Calculated properties

Calculations on In on the Ga site (InGa) (site 2 of 5) in trigonal Ga5AlAs6 (P3m1) (substitution level 1/15) with r²SCAN (remark: doubtful: it includes the strain energy of another functional's geometry) yield a substitution energy of 0.25 eV. Calculations on In on the Ge site (InGe) in a sheet of ordered Sn0.5Ge0.5Se2 (x_In = 16.7%) with HSEsol (remark: doubtful: the k-mesh, or the interpolation on it, may be too coarse) yield an ionization energy of 6.37 eV.